KRb3Tl2I6 in C2 by DFT-r2SCAN -> mean interatomic distance between potassium and its 6 nearest neighbouring atoms 3.568 Å, mean interatomic distance between rubidium and its 6 nearest neighbouring atoms 3.658 Å
BiLaK₂Se₄ in P2/m by DFT-r2SCAN -> mean interatomic distance between potassium and its 6 nearest neighbouring atoms 3.336 Å
K₂Cs₂RbF₅ in C2/m by DFT-r2SCAN -> mean interatomic distance between potassium and its 6 nearest neighbouring atoms 2.737 Å, mean interatomic distance between cesium and its 6 nearest neighbouring atoms 2.946 Å
KAgO2 in C2/c by DFT-HSE06 -> mean interatomic distance between potassium and its 6 nearest neighbouring atoms 2.824 Å